DFT results

## AgBaSbSe3 in P21/m, substitutional Bi on the Sb site (Bi_Sb), substituted fraction x = 1/4
hybrid DFT (HSE06) results
computed widest band gap in the vicinity of the Fermi level: 1.329 eV
computed energy gap between occupied and unoccupied states: 1.329 eV

## HgSbTeI in Cm
DFT (r2SCAN) results
computed widest band gap in the vicinity of the Fermi level: 1.008 eV
computed energy gap between occupied and unoccupied states: 1.008 eV

## MnMg2CaSe4 in Fmmm, substitutional Bi on the Se site (Bi_Se) (next to 1 Ca, 4 Mg and 1 Mn), substituted fraction x = 1/16
r2SCAN0 results
remark: doubtful
computed widest band gap in the vicinity of the Fermi level: 1.284 eV

## In3Al3PAs5 in R3, neutral P-on-Al antisite (site 2 of 3), 24-atom cell
hybrid DFT (HSE06) results
computed widest band gap in the vicinity of the Fermi level: 0.529 eV
computed energy gap between occupied and unoccupied states: 0.529 eV

## Pb2Cs2STe2 in C2/m, neutral Pb-site vacancy (V_Pb), 28-atom simulation cell
DFT-PBEsol results
computed widest band gap in the vicinity of the Fermi level: 0.791 eV
computed energy gap between occupied and unoccupied states: 0.039 eV

## wurtzite aluminium nitride in P63mc, substitutional Na on the Al site (Na_Al), substituted fraction x = 1/24
r2SCAN50 results
remark: doubtful: the run may have ended in a false, metastable or unconverged electronic or spin state
computed widest band gap in the vicinity of the Fermi level: 3.329 eV
computed energy gap between occupied and unoccupied states: 0.000 eV
largest local magnetic moment (spin contribution): 0.660 Bohr magnetons
expt.: undoped AlN (hexagonal, P63mc): band gap 6.0 eV

## AlGa6P3As4 in Imm2
r2SCANh results
computed widest band gap in the vicinity of the Fermi level: 2.111 eV
computed energy gap between occupied and unoccupied states: 2.111 eV

## PbTe2 in Pa-3, neutral antisite Pb on the Te sublattice (Pb_Te), 24-atom simulation cell
hybrid DFT (HSE06) results
computed widest band gap in the vicinity of the Fermi level: 0.208 eV
computed energy gap between occupied and unoccupied states: 0.000 eV

## PdCaF4 in I4/mcm, substitutional Sr on the Ca site (Sr_Ca), substituted fraction x = 1/4
DFT-PBEsol results
computed widest band gap in the vicinity of the Fermi level: 2.128 eV
computed energy gap between occupied and unoccupied states: 1.113 eV

## In4ClI3 in Cmmm, substitutional Zn on the In site (Zn_In) (next to 1 Cl and 5 I), substituted fraction x = 1/16
hybrid DFT (HSE06) results
remark: doubtful: the cells may differ in a second way, such as a distortion that only some of them made, so their differences needn't come from the stated change
computed widest band gap in the vicinity of the Fermi level: 0.795 eV
computed energy gap between occupied and unoccupied states: 0.795 eV

## SnHf3O8 in C2/m
HSE12 results
computed widest band gap in the vicinity of the Fermi level: 5.027 eV
computed energy gap between occupied and unoccupied states: 5.027 eV

## SnGe3O8 in Cmmm, substitutional N on the O site (N_O) (site 1 of 3), substituted fraction x = 1/16
DFT (r2SCAN) results
computed widest band gap in the vicinity of the Fermi level: 1.621 eV
computed energy gap between occupied and unoccupied states: 1.621 eV

## hexagonal BaTiO3 in P63/mmc, V substituting for Ti (site 1 of 2), 1 in 6
DD-PBE0 results
remark: doubtful: the cell's symmetry or starting geometry may have kept it from a lower structure
computed widest band gap in the vicinity of the Fermi level: 2.060 eV
computed energy gap between occupied and unoccupied states: 2.060 eV
expt.: undoped BaTiO3 (P4mm): band gap 3.05 eV (ceramic, 298 K)

## Zn3Cd2S3Se2 in Imm2, neutral S self-interstitial (S_i), 30-atom simulation cell
HISS results
computed widest band gap in the vicinity of the Fermi level: 2.513 eV
computed energy gap between occupied and unoccupied states: 2.513 eV

## Ga7P3As4 in R3, substitutional Bi on the As site (Bi_As) (site 2 of 2), substituted fraction x = 1/8
DD-RSH-CAM results
computed widest band gap in the vicinity of the Fermi level: 1.582 eV
computed energy gap between occupied and unoccupied states: 1.582 eV

## stannite CZGeSe, substitutional Li on the Ge site (Li_Ge), substituted fraction x = 1/4
hybrid DFT (HSE06) results
computed widest band gap in the vicinity of the Fermi level: 0.749 eV
expt.: undoped Cu2ZnGeSe4 (phase not stated): band gap 1.63 eV (direct)

## Zn8S5Se3 in Pmm2, Li substituting for Zn (site 4 of 5), 1 in 16
DFT-PBEsol results
computed widest band gap in the vicinity of the Fermi level: 1.738 eV
computed energy gap between occupied and unoccupied states: 0.000 eV

## dibarium titanate in P21/c, substitutional Br on the O site (Br_O) (site 1 of 4), substituted fraction x = 1/16
PBEsol+U results
computed widest band gap in the vicinity of the Fermi level: 2.603 eV
computed energy gap between occupied and unoccupied states: 1.189 eV

## CdMgSe2 in Pmc21
hybrid DFT (HSE06) results
computed widest band gap in the vicinity of the Fermi level: 2.609 eV
computed energy gap between occupied and unoccupied states: 2.609 eV

## Al4P3As in Amm2, neutral P-site vacancy (V_P) (site 1 of 4), 32-atom simulation cell
r2SCAN+D4 results
remark: doubtful
computed widest band gap in the vicinity of the Fermi level: 0.795 eV

## InSc5Y2N8 in P4/mmm, neutral Sc-site vacancy (V_Sc) (site 1 of 2), 32-atom simulation cell
DD-r2SCANH results
remark: doubtful: the moment doesn't fit the electron count, so bands are partly filled on this k-mesh
computed widest band gap in the vicinity of the Fermi level: 0.805 eV
computed energy gap between occupied and unoccupied states: 0.000 eV
net spin magnetisation per cell: 1.748 Bohr magnetons
largest local magnetic moment (spin contribution): 0.267 Bohr magnetons

## scandium orthoaluminate perovskite
DD-r2SCANH results
computed widest band gap in the vicinity of the Fermi level: 7.708 eV
computed energy gap between occupied and unoccupied states: 7.708 eV

## alpha-tin difluoride in C2/c, neutral Sn-site vacancy (V_Sn) (3-fold site), 48-atom simulation cell
hybrid DFT (HSE06) results
computed widest band gap in the vicinity of the Fermi level: 3.760 eV
computed energy gap between occupied and unoccupied states: 3.760 eV

## YSc4AlN6 in C2/m, neutral Sc vacancy (site 2 of 2), 36-atom cell
BEEF-vdW results
computed widest band gap in the vicinity of the Fermi level: 0.925 eV
computed energy gap between occupied and unoccupied states: 0.000 eV

## monoclinic Ga2BP3 in Cm, substitutional Zn impurity at the B site, sublattice concentration 1/6
hybrid DFT (HSE06) results
computed widest band gap in the vicinity of the Fermi level: 1.641 eV
computed energy gap between occupied and unoccupied states: 0.000 eV

## CrPO5 in Cc
r2SCAN+rVV10 results
computed widest band gap in the vicinity of the Fermi level: 1.508 eV
computed energy gap between occupied and unoccupied states: 1.508 eV

## NaCuClI in P3m1, S substituting for I, 1 in 9
DFT (r2SCAN) results
computed widest band gap in the vicinity of the Fermi level: 2.067 eV
computed energy gap between occupied and unoccupied states: 0.000 eV

## RuLaBa2O6 in R-3, substitutional W on the Ba site (W_Ba), substituted fraction x = 1/8
DFT (r2SCAN) results
remark: not the ground state
computed widest band gap in the vicinity of the Fermi level: 0.328 eV
computed energy gap between occupied and unoccupied states: 0.328 eV

## tetragonal zirconium(IV) oxide
PBEsol+U+SOC results
computed widest band gap in the vicinity of the Fermi level: 3.995 eV
computed energy gap between occupied and unoccupied states: 3.995 eV
expt.: band gap 5.8 eV (tetragonal)

## MgGa2SnN4 in Pm, neutral Ga vacancy (site 2 of 2), 32-atom cell
DFT-PBEsol results
remark: doubtful
computed widest band gap in the vicinity of the Fermi level: 0.448 eV

## SnGeSi4N8 in I-4
evGW@r2SCAN results
computed widest band gap in the vicinity of the Fermi level: 4.859 eV
computed energy gap between occupied and unoccupied states: 4.859 eV

## PbCdOCl2 in P21/c, neutral Cl vacancy (2-fold site), 40-atom cell
SOGGA results
computed widest band gap in the vicinity of the Fermi level: 2.083 eV
computed energy gap between occupied and unoccupied states: 0.402 eV